Computed values

crystal	system	functional	remark	result
gas-phase dissociation ZnH(hmds)⁺ → Zn(hmds) + H⁺	hmds: bis(trimethylsilyl)amido	ωB97M-V//ωB97X-D3(BJ)	not checked against measurements	ΔE of dissociation at 0 K 8.91 eV
SiF2CH3* → SiFCH3* + F* on the Si-terminated NiSi2(111) surface	-	rev-vdW-DF2	this method missed its lab check	forward barrier E_a,fwd, referenced to the adsorbed reactant 0.93 eV
amorphous In-Ga-O with In:Ga = 3:1	O atom (bonded to 3 In and 1 Ga; 2.88 Å from the defect) at an O vacancy holding two H (charge 0; as two H on metals; the missing O was bonded to 2 In and 2 Ga; nearest metals Ga at 2.1 Å, In at 2.1 Å, Ga at 2.2 Å, In at 2.5 Å and Ga at 3.3 Å)	LAK on r²SCAN geometries	such values missed their lab check; a learned potential made the glass	¹⁷O quadrupole coupling constant (C_Q) 3.27 MHz
hydroxylated monoclinic HfO2(-111) surface (2.3 terminal OH/nm², 2.3 bridging OH/nm²)	surface O atom (bonded to 2 H and Hf; accepting an H bond from O, donating an H bond to Se; 0.2 Å above the adsorbate-free surface's top heavy atom) beside reacted H2Se (split into HSe (on Hf) and H (on O)), 0.76 nm⁻² coverage	PBEsol ΔSCF on r²SCAN+rVV10 geometries	its lab check passed, but had no case like this; other products may be lower	O 1s core-level binding energy (CLBE, from the surface's pre-adsorption vacuum level, aligned to one measured peak) 538.55 eV; ΔBE(O 1s) vs. the substrate peak 3.20 eV
amorphous SiO2 film surface with an areal OH density of 4.1/nm²	reaction O-H* + Ru(dmpd)2 → O-Ru(dmpd)* + Hdmpd (Ru(dmpd)2 = bis(2,4-dimethylpentadienyl)ruthenium) at a full inhibitor layer of bis(dimethylamino)dimethylsilane (bound by SiMe2(NMe2)2 + H* → SiC4H12N* + C2H7N; 2.1 per nm²), supercell area 1.45 nm², p_gas = 10 Pa	transition-state theory on HSE06-D3(BJ)//r²SCAN+rVV10	not checked against measurements; from a constrained structure, not a true saddle; one patch of a glass that a learned potential made; the slab has a lower form; with estimated vibrations	Arrhenius E_a of the reaction from the adsorbed state at 250 °C 2.04 eV; log10(k/s⁻¹) from the adsorbed state at 250 °C -6.1; log10 of the back-reaction rate constant in s⁻¹ at 250 °C 10.5; log10 of the reactive uptake coefficient at 250 °C -17.3
the gas-phase dissociative electron attachment e⁻ + YOCl → YO⁻ + Cl	-	CCSD(T)//ωB97X-D3(BJ)	not checked against measurements	thermochemical onset at 0 K 3.25 eV
initially clean NiAl(110) after adsorption of 17.3 H atoms per nm²	removal of one surface atom as AlH3(g), surface area of 0.92 nm² per cell	RPBE//r²SCAN+rVV10	not checked against measurements; an upper bound	removal energy at the easiest site found, with any ligands taken from the surface 2.44 eV
gaseous BCl3(PH3)	name: trichloro(phosphine)boron	ωB97M-V//ωB97X-D3(BJ)	not checked against measurements; DFT may falsely share the charge between the ion's pieces	AIE (cation is a loosely bound fragment complex) 9.42 eV
amorphous SiOₓ with x = 1.75 (modelled as Si40O70)	reaction Si-O + NH3 → Si-NH2 + H-O of one molecule with one Si-O bond, at one 1.63 Å bond picked for a low transition state, with the attacked Si bonded to 4 O, and the leaving O to 2 Si at an angle of 137° to the bond, with the molecule beside it, before it reacts	r²SCAN+rVV10	the glass is a bond-switching model	separation between the Si under attack and the departing O 1.72 angstrom; distance of the molecule's nitrogen atom from the attacked silicon atom 1.95 angstrom; N–H distance (N from the molecule, H the transferred atom) 1.02 angstrom; r(leaving O···transferred H) 2.39 angstrom
the gas-phase dissociative electron attachment e⁻ + SnCp(OH) → SnCp + OH⁻	-	CCSD(T)//ωB97X-D3(BJ)	not checked against measurements	thermochemical onset at 0 K 2.31 eV
amorphous indium gallium zinc oxide with an atomic ratio of In:Ga:Zn = 2:1:2	In atom (neighbours O at 2.06, 2.09, 2.12, 2.17 and 2.29 Å; nearest metal In at 3.00 Å; 2.29 Å from the defect) at an O vacancy (charge +1; the missing O was bonded to 2 In and 2 Zn; nearest metals In at 2.3 Å, In at 2.3 Å, Zn at 2.7 Å, Zn at 3.1 Å and In at 3.7 Å)	r2SCAN	a learned potential made the glass; it may ionize in a larger cell; this form is never the stable one in HSE06	s contribution to the local spin moment in the PAW sphere 0.008 electrons; p-projected spin density integrated over the atomic PAW sphere 0.002 electrons; d contribution to the atomic spin moment inside the PAW sphere 0.001 electrons
IrF6 adsorbed on Al/Ir-terminated IrAl(110)	-	detailed balance with unit sticking on optB88-vdW//rev-vdW-DF2	the same calculation in rev-vdW-DF2 missed its lab check on binding energies; the surface itself rearranges; some starts fell apart, so it may be short-lived	lg(k_des/s⁻¹) at T = 200 °C -32.6; lg(k_des/s⁻¹) at T = 300 °C -24.0; lg(k_des/s⁻¹) at T = 400 °C -18.0
RuCl4 + H2 → RuH2Cl4 (gas phase, oxidative addition)	-	ωB97X-D3(BJ)	a ground state's spin is unsure; spin-contaminated	transition-state entropy at 298 K and 1 bar (relative to the separated reactants, singlet path) -112.0 J/(mol K); zero-point contribution to the transition-state enthalpy (relative to the separated reactants, singlet path) 14.7 kJ/mol
oxygen-deficient Al-doped rutile TiO2 (2 Ti-site Al and 1 O vacancy in 8 f.u.)	energetically preferred among sampled configurations, (110) thin film coherent with MoO2, P1 structure, axes a ≤ b of the rutile parent cell	PBEsol on r²SCAN+rVV10 geometries	not checked against measurements	mean Born effective charge Z*_aa of Al 3.24 e; average Born dynamical charge of Al along b 3.12 e; mean Al Born charge Z* parallel to the c axis 3.49 e; mean Born effective charge Z*_aa of Ti 4.90 e; average Born dynamical charge of Ti along b 4.86 e; mean Ti Born charge Z* parallel to the c axis 6.51 e
Ti(CH3CH(CH3)O)(CH3C(CH3)O) adsorbed on Si-terminated C49-TiSi2(021) (axes a < c < b)	-	rev-vdW-DF2	the surface itself rearranges	net Bader charge of the adsorbate -0.21 e; Δφ on adsorption at 1.36 nm² per adsorbate -0.96 eV; top harmonic vibrational frequency of the adsorbed species 3022 cm^-1
H-terminated Si0.5Ge0.5(100)-(2×1) surface with one H per dimer atom	etch step (*Ge)2(*SiH)GeH + HF(g) + H2O(g) → (*Ge)2(*SiH)GeF + H2(g) + H2O(g) (HF replacing H, with H2O as the proton's relay), surface area of 1.22 nm² per cell	transition-state theory on r²SCAN+rVV10	this method missed its lab check on barriers; one random arrangement of the alloy	log10 k (k in s⁻¹) at 25 °C, starting from the adsorbed state -10.4; log10 k (k in s⁻¹) at 250 °C, starting from the adsorbed state -0.6; log10 k (k in s⁻¹) at 600 °C, starting from the adsorbed state 4.7